Calculated properties

Within MACE-MPA-0 (machine-learned potential), Pd₃Rh (space group Pm3̄m) is found to have a formation energy of 0.1 eV per atom.
Within WC, ordered CdIn₁.₅Al₀.₅O₄ (space group R3̄m) is found to have a calculated smallest direct gap of 1.161 eV.
Within HSE06 hybrid DFT, Bi2O2S (space group P-3m1) is found to have a calculated band gap of 2.4 eV.
Within r2SCAN+rVV10, Ni₃Co₂Cu (space group P3̄m1) is found to have a net magnetic moment of 1.0 μB per atom.